First-principles data

## Σ5 (210)[001] symmetric tilt CSL boundary in L1₂ Al₃Sc with Al substituted by P, X_Al substitutional at the GB, distance to GB plane 3.9 Å, one X atom per 1.12 nm²
r²SCAN results
remark: not checked against measurements
energy change on moving the solute from a substitutional site in bulk Al₃Sc to the segregation site: -0.28 eV

## Cl-for-Sc substitution at the coincidence-site-lattice interface of Al₃Sc(111) with O-terminated α-quartz SiO₂(0001), solute coverage 1 atom per 0.87 nm², 3:4 coincidence cell, 30° rotation, SiO₂ strained 1.7% and 1.7%
GGA-PBEsol results
remark: not checked against measurements; an idealized interface, with no sites tried inside the SiO2; the partner has distorted; a lower structure may exist; the solute relaxes over 1 Å off that site
E_seg at the most stable segregation site, relative to a substitutional site in bulk Al₃Sc (negative if bound): -3.24 eV

## Si occupying Sc sites at the coincidence-lattice interface of Al₃Sc(111) against Ti-terminated TiN(111), solute replacing Sc, d = 3.6 Å from the interface plane, solute density 1/0.87 nm⁻², coincidence cell 1:4, twist 0°, ε(TiN) = -3.4%, -3.4%
r²SCAN results
remark: not checked against measurements; an idealized interface, with no sites tried inside the TiN
energy change on moving the solute from a substitutional site in bulk Al₃Sc to the segregation site: -0.08 eV